DFT results

Q: What does r²SCAN on HSE06 geometries give for a lanthanum–copper defect pair (La(Hf)–Cu(i)) in baddeleyite-type HfO2 (charge +1, spin 1/2, about C1 symmetry, nucleus: Hf with 7 O at 2.05 to 2.23 Å and 1 Cu at 2.56 Å, 2.56 Å from the atom with the most spin) (remark: hardly checked against measurements for such a metal; the isotropic part lacks core polarization)?
A: The ¹⁷⁷Hf isotropic hyperfine parameter a_iso is -6.12 MHz and the dipolar ¹⁷⁷Hf hyperfine coupling constant T (A∥ = a_iso + 2T) is -0.30 MHz.